First-principles data

| Crystal | Symmetry | Case | Theory | Remark | Result |
|---|---|---|---|---|---|
| amorphous multicomponent oxide with In, Ga and Zn cations in a mole ratio of 3:1:1 | - | O atom (bonded to 4 In; 3.72 Å from the defect) at interstitial H (charge +1; as a hydroxyl; nearest metals Ga at 2.6 Å, In at 2.6 Å, In at 2.6 Å, In at 3.0 Å and Zn at 3.2 Å) | LAK on r2SCAN geometries | such values missed their lab check; a learned potential made the glass | ¹⁷O quadrupolar coupling constant C_Q 2.00 MHz |
| (010)-oriented 180° domain boundary in polar orthorhombic Hf0.821Ce0.179O2, space group Pca2_1 | - | with the tetragonal pattern reversed and the polar layers in register, which is locally Pbca, one random arrangement of 168 sites | r2SCAN+rVV10 | - | mean Hf bond length inside a domain 2.153 Å; mean Ce bond length inside a domain 2.291 Å; mean bond length of Hf at the wall 2.149 Å |
| GaN (gallium nitride) | P6_3mc, hexagonal | ordered alloy with Al substituting for 1 of 2 Ga atoms, wurtzite structure, neutral GaAlN2 cell of symmetry P3m1, Al fills whole (0001) planes, in shear on (10-10) along [-12-10], other stresses relaxed | r2SCAN | not checked against measurements; earlier instabilities weren't tested | ideal shear strength (ISS) taken as the first peak in true stress 20.6 GPa; engineering shear strain γm corresponding to the stress maximum 24.5 %; relative change in ideal shear strength τ_max vs. the pure host -0.4 % |
| Si_Al at the 180° (21-30) domain wall in wurtzite AlN | - | an IDB* with a kink every 2½ cells, whose step moves those kinks, at +2% biaxial strain across the polar axis, charge +1, one defect per 82 Å² of wall | LDA on r2SCAN+rVV10 geometries | not checked against measurements; uncorrected for its images' field, which can attract the wall | migration barrier for the domain-wall step through the defect, easier direction 1.313 eV; Eb (wall step through the defect, harder direction) 1.315 eV; maximum cumulative energy rise as the domain wall passes the defect, easier direction 1.350 eV; Ea for domain-wall motion past the defect (overall, hard direction) 1.405 eV |